WO3 in non-crystalline form, reaction W-O + H2S → W-SH + H-O of one molecule with one W-O bond, at one 2.02 Å bond picked as typical, with the attacked W bonded to 5 O, and the leaving O to 2 W at an angle of 170° to the bond by r2SCAN+rVV10 (remark: this method missed its lab check on reaction energies; a learned potential made the glass; other bonds change too; its cells are open ones, with large voids; the search is unsure in glasses with a metal; the attacked bond doesn't fully break) → free energy of reaction (each gas at 1 bar, 25 °C) 0.10 eV, free energy of reaction (each gas at 1 bar, 400 °C) 0.70 eV, free energy of reaction (each gas at 1 bar, 900 °C) 1.44 eV
amorphous SiOCN with 11 at.% H (Si40O40N18C10H14 model), reaction Si-O + H2S → Si-SH + H-O of one molecule with one Si-O bond, at one 1.62 Å bond picked as typical, with the attacked Si bonded to 3 O and 1 N, and the leaving O to 2 Si at an angle of 120° to the bond by r2SCAN+rVV10 (remark: this method missed its lab check on reaction energies; the glass is a bond-switching model; the attacked bond doesn't fully break) → free energy of reaction (each gas at 1 bar, 25 °C) 2.49 eV, free energy of reaction (each gas at 1 bar, 400 °C) 3.12 eV, free energy of reaction (each gas at 1 bar, 900 °C) 3.91 eV
HfSiO4 in non-crystalline form, reaction Hf-O + CH3OH → Hf-OCH3 + H-O of one molecule with one Hf-O bond, at one 1.87 Å bond picked for a low product, with the attacked Hf bonded to 6 O, and the leaving O to 2 Hf at an angle of 149° to the bond by r2SCAN+rVV10 (remark: this method missed its lab check on reaction energies; a learned potential made the glass; other bonds change too; the search is unsure in glasses with a metal; the attacked bond doesn't fully break) → free energy of reaction (each gas at 1 bar, 25 °C) -0.83 eV, free energy of reaction (each gas at 1 bar, 400 °C) -0.10 eV, free energy of reaction (each gas at 1 bar, 900 °C) 0.82 eV
densified amorphous SiO2, reaction Si-O + H2 → Si-H + H-O of one molecule with one Si-O bond, at one 1.65 Å bond picked for a low product, with the attacked Si bonded to 4 O, and the leaving O to 2 Si at an angle of 124° to the bond by r2SCAN+rVV10 (remark: this method missed its lab check on reaction energies; the glass is a bond-switching model) → free energy of reaction (each gas at 1 bar, 25 °C) 0.85 eV, free energy of reaction (each gas at 1 bar, 400 °C) 1.33 eV, free energy of reaction (each gas at 1 bar, 900 °C) 1.97 eV
HfO2 in non-crystalline form, reaction Hf-O + H2S → Hf-SH + H-O of one molecule with one Hf-O bond, at one 2.48 Å bond picked as typical, with the attacked Hf bonded to 7 O, and the leaving O to 3 Hf at angles of 96° and 138° to the bond by r2SCAN+rVV10 (remark: this method missed its lab check on reaction energies; a learned potential made the glass; other bonds change too; the search is unsure in glasses with a metal; the molecule falls apart with no barrier; the attacked bond doesn't fully break; includes a lasting rearrangement of the glass) → free energy of reaction (each gas at 1 bar, 25 °C) 2.85 eV, free energy of reaction (each gas at 1 bar, 400 °C) 3.55 eV, free energy of reaction (each gas at 1 bar, 900 °C) 4.43 eV
LaAlO3 in non-crystalline form, reaction Al-O + H2O → Al-OH + H-O of one molecule with one Al-O bond, at one 1.71 Å bond picked for a low transition state, with the attacked Al bonded to 4 O, and the leaving O to 1 Al and 2 La at angles of 128° and 130° to the bond by r2SCAN+rVV10 (remark: this method missed its lab check on reaction energies; a learned potential made the glass; other bonds change too; the search is unsure in glasses with a metal; the attacked bond doesn't fully break; includes a lasting rearrangement of the glass) → free energy of reaction (each gas at 1 bar, 25 °C) -0.22 eV, free energy of reaction (each gas at 1 bar, 400 °C) 0.44 eV, free energy of reaction (each gas at 1 bar, 900 °C) 1.30 eV
GeO2 in non-crystalline form, reaction Ge-O + CH3OH → Ge-OCH3 + H-O of one molecule with one Ge-O bond, at one 1.75 Å bond picked for a low transition state, with the attacked Ge bonded to 4 O, and the leaving O to 2 Ge at an angle of 113° to the bond by r2SCAN+rVV10 (remark: this method missed its lab check on reaction energies; a learned potential made the glass; the attacked bond doesn't fully break) → free energy of reaction (each gas at 1 bar, 25 °C) -0.14 eV, free energy of reaction (each gas at 1 bar, 400 °C) 0.47 eV, free energy of reaction (each gas at 1 bar, 900 °C) 1.23 eV
La2Si2O7 in non-crystalline form, reaction La-O + HBr → La-Br + H-O of one molecule with one La-O bond, at one 2.64 Å bond picked as typical, with the attacked La bonded to 8 O, and the leaving O to 1 Si and 3 La at angles of 94°, 98° and 113° to the bond by r2SCAN+rVV10 (remark: this method missed its lab check on reaction energies; a learned potential made the glass; other bonds change too; the search is unsure in glasses with a metal; the molecule falls apart with no barrier; the attacked bond doesn't fully break) → free energy of reaction (each gas at 1 bar, 25 °C) 0.64 eV, free energy of reaction (each gas at 1 bar, 400 °C) 1.27 eV, free energy of reaction (each gas at 1 bar, 900 °C) 2.08 eV
amorphous Si-O-C network in which 9% of the atoms are C and none are H (model stoichiometry Si42C10O64), reaction Si-C + CH3OH → Si-OCH3 + H-C of one molecule with one Si-C bond, at one 1.93 Å bond picked as typical, with the attacked Si bonded to 2 O and 2 C, and the leaving C to 4 Si at angles of 109°, 113° and 117° to the bond by r2SCAN+rVV10 (remark: this method missed its lab check on reaction energies; the glass is a bond-switching model; other bonds change too) → free energy of reaction (each gas at 1 bar, 25 °C) 0.23 eV, free energy of reaction (each gas at 1 bar, 400 °C) 1.00 eV, free energy of reaction (each gas at 1 bar, 900 °C) 1.98 eV
GeS2 in non-crystalline form, reaction Ge-S + H2S → Ge-SH + H-S of one molecule with one Ge-S bond, at one 2.26 Å bond picked as typical, with the attacked Ge bonded to 4 S, and the leaving S to 2 Ge at an angle of 82° to the bond by r2SCAN+rVV10 (remark: this method missed its lab check on reaction energies; a learned potential made the glass) → free energy of reaction (each gas at 1 bar, 25 °C) 0.73 eV, free energy of reaction (each gas at 1 bar, 400 °C) 1.34 eV, free energy of reaction (each gas at 1 bar, 900 °C) 2.10 eV
a-SiC:H (42 at.% H, Si40C44H60), reaction Si-Si + CH3OH → Si-OCH3 + H-Si of one molecule with one Si-Si bond, at one 2.47 Å bond picked as typical, with the attacked Si bonded to 3 C and 1 Si, and the leaving Si to 3 C and 1 Si at angles of 101°, 110° and 119° to the bond by r2SCAN+rVV10 (remark: this method missed its lab check on reaction energies; the glass is a bond-switching model) → free energy of reaction (each gas at 1 bar, 25 °C) 1.09 eV, free energy of reaction (each gas at 1 bar, 400 °C) 1.87 eV, free energy of reaction (each gas at 1 bar, 900 °C) 2.87 eV
a-BN (sp²), reaction B-N + HCl → B-Cl + H-N of one molecule with one B-N bond, at one 1.46 Å bond picked as typical, with the attacked B bonded to 3 N, and the leaving N to 3 B at angles of 121° and 129° to the bond by r2SCAN+rVV10 (remark: this method missed its lab check on reaction energies; the glass is a bond-switching model; the molecule splits at another bond first) → free energy of reaction (each gas at 1 bar, 25 °C) 0.71 eV, free energy of reaction (each gas at 1 bar, 400 °C) 1.31 eV, free energy of reaction (each gas at 1 bar, 900 °C) 2.09 eV
Nb2O5 in non-crystalline form, reaction Nb-O + H2 → Nb-H + H-O of one molecule with one Nb-O bond, at one 3.99 Å bond picked for a low transition state, with the attacked Nb bonded to 6 O, and the leaving O to 2 Nb at angles of 55° and 167° to the bond by r2SCAN+rVV10 (remark: this method missed its lab check on reaction energies; a learned potential made the glass; other bonds change too; the search is unsure in glasses with a metal; reducing the cations instead may be far more favourable; the attacked bond doesn't fully break; counted from a lower form of the glass) → free energy of reaction (each gas at 1 bar, 25 °C) 0.79 eV, free energy of reaction (each gas at 1 bar, 400 °C) 1.27 eV, free energy of reaction (each gas at 1 bar, 900 °C) 1.90 eV